Calculated properties

Formula  Case  Theory  Remark  Result
Ga2O3 (amorphous)  H atom (neighbours Ga at 1.57 Å (which has 4 O); nearest O at 2.50 and 2.64 Å) at interstitial H (charge -1; as H on metal; nearest metals Ga at 1.6 Å, Ga at 2.5 Å, Ga at 3.0 Å, Ga at 3.2 Å and Ga at 3.3 Å)  HSE06 on r2SCAN geometries  such values missed their lab check, which had only other elements; a learned potential made the glass; usually not the lowest form at this charge; includes a lasting rearrangement of the glass  ²H quadrupole coupling constant C_Q 0.073 MHz; EFG asymmetry parameter η 0.03
polar orthorhombic (Pca21) Hf0.5Zr0.5O2 with Ba on 3.12% of the cation sites and compensating vacancies on 1.56% of the O sites  clamped to the polar phase's (001) plane at 0% biaxial strain, in its own lowest orientation, one quasi-random Zr16Hf15BaO63 cell  DFT-r2SCAN  not checked against measurements  pseudocubic lattice parameter, shortest axis 5.054 Å; intermediate pseudocubic lattice parameter 5.106 Å; longest edge of the pseudocubic cell 5.288 Å
amorphous ternary oxide containing indium and zinc in a mole ratio of 1 to 3  Zn atom (bonded to 4 O; 2.59 Å from the defect) at interstitial H (charge +1; as a hydroxyl; nearest metals Zn at 2.4 Å, Zn at 2.4 Å, Zn at 2.6 Å, Zn at 2.6 Å and In at 2.6 Å)  DFT-r2SCAN  such values missed their lab check; a learned potential made the glass  ⁶⁷Zn NQCC (C_Q) -24.2 MHz; EFG asymmetry parameter η 0.83
α-cristobalite SiO2(101) with a single-silanol surface concentration of 4.9 × 10¹⁴ cm⁻²  reaction O-AlEt2* + H2O2 → O-AlEt(OOH)* + C2H6 (co-reactant's ligand exchange; following O-H* + AlEt3 → O-AlEt2* + C2H6; the grafted Al is bonded to one O and one OH of the surface), 1.63 nm² cell  HSE06-D3(BJ)//r2SCAN+rVV10 with a CCSD(T) cluster correction  not checked against measurements; includes a rearrangement after desorption  energy required to desorb the gaseous product -0.14 eV
a-InGaZnO (In:Ga:Zn = 10:1:1)  In atom (with a share of the trapped electrons; neighbours O at 2.04, 2.17, 2.27, 2.39 and 2.56 Å; nearest metal Ga at 2.90 Å; 1.94 Å from the defect) at an O vacancy (charge 0; the missing O was bonded to 3 In and 1 Ga; nearest metals Ga at 1.7 Å, In at 1.9 Å, In at 2.4 Å, In at 2.9 Å and In at 3.5 Å)  HSE06 on r2SCAN geometries  such values missed their lab check, which had only other elements; a learned potential made the glass  nuclear quadrupole interaction constant C_Q(¹¹⁵In) -311 MHz; EFG asymmetry parameter η 0.34
a-InGaZnO (In:Ga:Zn = 1:4:1)  O atom (neighbours Ga at 1.83 Å (which has 4 O), Ga at 1.92 Å (4 O), Ga at 2.15 Å (5 O)), defect-free, quenched sample 2, 1 eV broadening, energy scale calibrated to ZnO's measured peak  LAK with a full core hole on r2SCAN geometries  such values missed their lab check; a learned potential made the glass  O K-edge absorption onset at a cross section of 0.25 Mb 532.41 eV; intensity-weighted mean energy of the O K-edge absorption (528–548 eV) 538.47 eV; energy position of peak 1 of 2 in the O K-edge X-ray absorption near-edge structure 536.0 eV; O K-edge XAS peak position (peak 2 of 2) 539.8 eV
Nb self-diffusion in bulk bcc Nb  -  RPBE  the same calculation in r2SCAN missed its lab check  total activation energy for diffusion 3.07 eV
amorphous In-Ga-Zn oxide (In:Ga:Zn = 2:1:2)  O atom (bonded to 1 In, 1 Ga and 2 Zn; 2.91 Å from the defect) at interstitial H (charge -1; as a hydroxyl; nearest metals Ga at 2.3 Å, Ga at 2.5 Å, Ga at 2.6 Å, Zn at 2.6 Å and In at 2.6 Å)  DFT-r2SCAN  not checked against measurements; a learned potential made the glass; metals trap two of the electrons, and in HSE06 such forms are almost never as stable as charge +1; includes a lasting rearrangement of the glass; without the cell's charged background, about 0.2 eV higher per unit of positive charge; with the core hole its sign may differ  O 1s binding energy shift in the initial-state approximation, relative to the O mean in the pristine film 0.24 eV; ΔEB(O 1s, initial state) with respect to the same site in the defect-free cell 0.03 eV